Simulation summary

At the PBEsol (partly with r²SCAN force constants) + T-matrix and Boltzmann transport level, the Ta interstitial in zinc-blende GaAs (defect conc. 1E20/cm3, q = +2, 3 unpaired e⁻, excl. free-carrier scattering) (remark: the same calculation in r2SCAN missed its lab check on dopants that give free carriers; the defect's scattering is probably a little low; leaves out scattering by the defect's spin or reorientation) shows an average phonon-defect scattering rate at 0.5 THz due to force-constant changes only of 0.021 ns⁻¹, an average phonon-defect scattering rate at 1 THz due to force-constant changes only of 0.45 ns⁻¹, an average phonon-defect scattering rate at 1.5 THz due to force-constant changes only of 12 ns⁻¹, an average phonon-defect scattering rate at 2 THz due to force-constant changes only of 77 ns⁻¹, an average phonon-defect scattering rate at 3 THz due to force-constant changes only of 88 ns⁻¹ and an average phonon-defect scattering rate at 4 THz due to force-constant changes only of 190 ns⁻¹.

At the rev-vdW-DF2 on r²SCAN+rVV10 geometries level, the reaction Ge-Se + H2O → Ge-OH + H-Se of one molecule with one Ge-Se bond in GeSe$_2$ in non-crystalline form (at the bond with the lowest-energy activated complex found) (remark: barely checked against measurements; a learned potential made the glass; probably about 0.2 eV too low, to judge by coupled cluster on molecules) shows an activation energy relative to the molecule's lowest-energy state next to the bond of 0.56 eV.

At the PBEsol level, layered hexagonal phase of AlN containing zinc at 16.7% and titanium at 16.7% of the cation sites, constrained to stay flat (film constrained in plane to the (0001) net of the wurtzite phase, equibiaxial strain -1%, alloy modeled by one Al$_{32}$Zn$_8$Ti$_8$N$_{48}$ SQS) (remark: the same calculation in HSE06 missed its lab check) shows a calculated E$_{gap}$ (counting any defect levels) of 0.42 eV.

According to r²SCAN+rVV10, the ligand transfer F* + GaCl3 → Cl* + GaFCl2, which hands Cl to a top Zn atom (originally bonded to 5 F) on ZnF$_2$ (110) (periodic surface cell, 1.65 nm² in area) has a length of the newly formed Cl-Zn bond in the product of 2.53 angstrom.

According to DD-RSH-CAM, Sb replacing Se in ordered GeSe$_{0.75}$S$_{0.25}$ in P$\bar{1}$, no. 2 (chemically ordered alloy, 2i site, 3 Ge neighbors, mean bond length 2.57 Å) (remark: may be too deep; this method missed its lab check) has an acceptor ionization energy (0/-1) of 0.38 eV and a (0/-1) level's depth below the conduction band minimum of 1.03 eV.

According to r²SCAN+rVV10, a shorted Hf$_{0.5}$Zr$_{0.5}$O$_2$-based FeCAP (Pca21 phase, (111) orientation) with Pt(111) electrodes (6 cation planes thick, ordered alloy, fcc Pt strained to fit the film, abrupt single-domain model, polarization counted from cubic fluorite, with Ta in place of all the outermost cations and 1/2 O added for each outermost cation at its top interface) (remark: not checked against measurements; an electrode reconstructed) has a Δ[(φ$_n$,top + φ$_n$,bottom)/2] between polarization states (up − down) of 0.07 eV, a [E(P↑) − E(P↓)]/A of 0.02 J m-2 and a voltage on the top electrode that equalizes the depths of the two ferroelectric wells, to first order of -0.04 V.

At the HSE06 level, a S–O defect pair (S$_{\mathrm{Ge}}$–O$_{\mathrm{i}}$) in diamond-cubic Ge in Fd$\bar{3}$m, no. 227 (energetically preferred configuration in each charge state) shows a (+2/+1) level relative to the valence band maximum of 0.23 eV, a pressure coefficient of ε(+2/+1) − E$_V$ of 10 meV/GPa and a rate of change with pressure of E$_C$ − E$_T$ for the (+2/+1) level of 41 meV/GPa.

According to transition-state theory on HSE06-D3(BJ)//r²SCAN+rVV10, the reaction GeH3SiH3(g) + H* → SiH3* + GeH4(g) (exchange with a surface group; the molecule's Si atom gives one of its own H atoms to the leaving group, and takes the surface's) at a surface Si atom on Si(001)-(2×1):H (simulation box cross-sectional area: 2.36 nm2) (remark: not checked against measurements; a lower path may exist) has a log10(r/s⁻¹) per free site from the gas at 1 Torr and 400 °C of -9.5, a log10(r/s⁻¹) per free site from the gas at 1 Torr and 600 °C of -6.6, a log10(r/s⁻¹) per free site from the gas at 1 Torr and 800 °C of -4.8, a log10(r/s⁻¹) per free site from the gas at 1 Torr and 1000 °C of -3.6, a log_10 k(400 °C) for barrier crossing by the adsorbed reactant (k in s⁻¹) of -2.2 and a log_10 k(600 °C) for barrier crossing by the adsorbed reactant (k in s⁻¹) of 1.3.

At the r²SCAN level, an O vacancy near the interface of monoclinic ZrO2(001) on amorphous SiO2 (1.8 Å into the monoclinic ZrO2 from interface 2, at a site bonded to 3 Zr, Fermi level at the VBM of monoclinic ZrO2, against O2 molecules) (remark: one site in one model; not converged with the cell's size; not checked against measurements) shows an E^f (q = +2) of -0.28 eV.

At the HSE06 level, Au replacing Zn in wurtzite ZnO in P6$_3$mc, no. 186 (energetically preferred configuration in each charge state) (remark: not checked against measurements) shows a lowest diagonal component of the elastic dipole tensor in its principal axes, for charge state -1 and a Fermi level at the valence band edge (positive if it swells the crystal) of 7.7 eV, a middle of the three eigenvalues of the elastic dipole P, charge state q = -1, Fermi level pinned at the VBM, P > 0 for expansion of 8.2 eV and a maximum eigenvalue of the elastic dipole tensor P$_{ij}$ for q = -1 and E$_F$ = E$_{VBM}$ (positive = expansive) of 9.3 eV.

According to rev-vdW-DF2, solid Zr(C6H6NO)2(OtBu)2 (C6H6NO has SMILES [O-]Cc1ccccn1) (hypothetical P21/c molecular crystal with 8 formula units in the primitive cell, packing taken from the Ti analog) has an average Zr–O bond length of 2.021 angstrom, an average Zr–N bond length of 2.410 angstrom, a closest approach of oxygen and hydrogen atoms in different molecules of 2.26 angstrom, a closest approach of carbon and hydrogen atoms in different molecules of 2.54 angstrom, a shortest H···H contact between neighboring molecules of 2.04 angstrom and a closest approach of zirconium and carbon atoms in different molecules of 4.26 angstrom.

At the r²SCAN + T-matrix and Boltzmann transport level, Al replacing Si in β-Si$_3$N$_4$ in P6$_3$/m, no. 176 (charge state q = 0, spin S = 1/2, defect density 1×10²⁰ cm⁻³) (remark: this method missed its lab check; leaves out scattering by the defect's spin or reorientation; this method makes the pure crystal's conductivity far too high; sensitive to a small gap between the defect's levels) shows a mean defect scattering rate of 2 THz phonons of 0.64 ns⁻¹, a mean defect scattering rate of 3 THz phonons of 6.6 ns⁻¹, a mean defect scattering rate of 4 THz phonons of 9.9 ns⁻¹, a mean defect scattering rate of 6 THz phonons of 64 ns⁻¹, a mean defect scattering rate of 8 THz phonons of 120 ns⁻¹ and a mean defect scattering rate of 12 THz phonons of 100 ns⁻¹.

At the r²SCAN molecular dynamics level, one impact of a neutral 75 eV Ar atom on bare W(110) (incident along the normal, aimed at a point 0.1 Å from the highest W atom, on a line that passes 0.10 Å from W at the top and 1.48 Å from W 2.1 Å below the top, slab at 0 K, depths below the host's highest atom, negative above it) (remark: one trajectory, not a mean) shows a ΔE$_{pot}$(t = 21.7 fs) of 21.80 eV, a ΔE$_{pot}$(t = 27.2 fs) of 3.93 eV, a ΔE$_{pot}$(t = 32.3 fs) of 7.82 eV, a ΔE$_{pot}$(t = 37.3 fs) of 13.70 eV, a ΔE$_{pot}$(t = 42.3 fs) of 17.53 eV and a ΔE$_{pot}$(t = 86.8 fs) of 23.68 eV.

According to LAK with a full core hole on r²SCAN geometries, an O atom (neighbours Zn at 2.01 Å (which has 4 O), Zn at 2.01 Å (4 O), Zn at 2.04 Å (4 O), In at 2.21 Å (6 O)) in a-InZnO (In:Zn = 1:2) (no defects, quench #7, broadening = 1 eV, energy calibrated to expt. ZnO peak) (remark: such values missed their lab check; a learned potential made the glass) has an onset energy of the oxygen K-edge NEXAFS spectrum at the 0.25 Mb level of 532.02 eV, an O K-edge XAS centroid (528–548 eV) of 538.00 eV and an O K-edge NEXAFS peak energy (sole peak) of 534.5 eV.

At the G0W0@ωB97X-D3(BJ)//ωB97X-D3(BJ) level, gaseous SnCl3(OSiMe3) (name: trichloro(trimethylsiloxo)tin) shows an E$_B$ of occupied level 1 (numbered from the HOMO, degenerate levels grouped) of 10.9 eV.

According to rev-vdW-DF2, adsorbed CO$_2$ on bare Cu(100) (undissociated, 0.99 molecules/nm²) (remark: the same calculation in r2SCAN+rVV10 missed its lab check) has an electronic adsorption energy ΔE$_{ads}$, exothermic negative of -0.14 eV.

According to r²SCAN+rVV10, the band of the antisymmetric Al-N stretch of NH bonded to three Al (one mode per cell) at the reacting site before the step O-H* + HfCl4 → O-HfCl3* + HCl on AlN(10-10), with one OH on each top Al and one H on each top N (0.9 nm² cell) has an average bond length for the stretching mode of 1.894 angstrom and a Cartesian interatomic force constant along the bond of 9.1 eV/Å².

According to PBEsol on HSE06 geometries, C on O's site next to La on Hf's site in monoclinic HfO2 in P21/c (charge 0, spin 1/2, on the O site with 4 Hf at a mean 2.20 Å, about C1 symmetry, nucleus: La with 6 O at 2.24 to 2.45 Å and 1 C at 2.56 Å, part of the defect, 2.56 Å from the atom with the most spin) (remark: the isotropic part lacks core polarization) has an isotropic part of the ¹³⁹La hyperfine tensor of -0.82 MHz and an anisotropic HF constant b of ¹³⁹La (defined by A∥ = a + 2b) of 19.8 MHz.

According to HSE06, Si on Ga's site with added H near the interface of Al2O3 on cation-terminated In0.5Ga0.5As(001) (depth 3.7 Å in In$_{0.5}$Ga$_{0.5}$As from interface 1, upper cation-terminated In$_{0.5}$Ga$_{0.5}$As(001)/Al$_2$O$_3$ interface) (remark: one site in one model; not checked against measurements) has a binding energy of H relative to a free H atom (positive if bound), charge state +1 before and after binding of 0.91 eV and an energy gain on capture of a neutral H atom from vacuum (Fermi level at the In$_{0.5}$Ga$_{0.5}$As conduction-band minimum, positive if exothermic) of 1.53 eV.

According to RPBE ΔSCF on r²SCAN+rVV10 geometries, a Ru atom (bonded to 4 O) of intact adsorbed RuO4 on clean Pd(111) surface (at a coverage of 0.95/nm²) (remark: not checked against measurements; less sure for a transition metal in a compound) has a XPS chemical shift of Ru 3d5/2 vs. Ru bonded to 4 O in RuO$_4$(g) (adsorbate-free surface work function added) of -7.00 eV.

At the r²SCAN with HSE06 band edges level, Nb replacing B in BN in F$\bar{4}$3m, no. 216 (best-case growth conditions for incorporation, μ_Nb = -0.86 eV and μ_B = -0.84 eV with the elemental standard states as zero) (remark: not converged with the cell's size; not checked against measurements) shows a formation energy (charge +1, Fermi level at VBM) of 7.22 eV, a formation energy (charge 0, Fermi level at VBM) of 10.75 eV, a formation energy (charge -1, Fermi level at VBM) of 17.01 eV and a defect formation energy E^f for a mid-gap Fermi level of 10.12 eV.

At the harmonic transition-state theory on optB88-vdW//rev-vdW-DF2 level, the reaction AlH3(N(CH3)3)* → AlH3* + N(CH3)3* on Al/Sc-terminated Al3Sc(111) precovered with 3.0 (Cp) per nm² (slab area 2.03 × 10⁻¹⁴ cm² per cell) (remark: the same calculation in rev-vdW-DF2 missed its lab check on clean surfaces' barriers; may include a further rebuilding of the surface; no saddle was found on the path; may be too fast, as any rise to the separated fragments isn't counted) shows a decadic logarithm of the reactive sticking coefficient at 300 °C in the absence of blocking by the layer of 0.0.

At the HSE06 level, a C–Y defect pair (C$_{\mathrm{O}}$–Y$_{\mathrm{Al}}$) in alpha-Al$_2$O$_3$ in R$\bar{3}$c, no. 167 (charge -1, spin 1/2, about C1 symmetry, nucleus: Al with 5 O at 1.88 to 2.07 Å and 1 C at 1.89 Å, 1.89 Å from the atom with the most spin) (remark: the isotropic part lacks core polarization) shows an isotropic component of the aluminum-27 hyperfine interaction of -44.1 MHz and a ²⁷Al dipolar hyperfine coupling b (A$_∥$ = a$_{iso}$ + 2b) of 1.15 MHz.

According to ωB97M-V//ωB97X-D3(BJ), the gas-phase silylation Cu(P(CH3)3)(acac) + Si2H6 → Cu(P(CH3)3)(SiH3) + SiH3OC(CH3)(CHC(CH3)(O)) (acac: acetylacetonate) (remark: not checked against measurements) has a 298 K activation enthalpy for the singlet channel measured from the separated-reactant asymptote of 60.0 kJ/mol.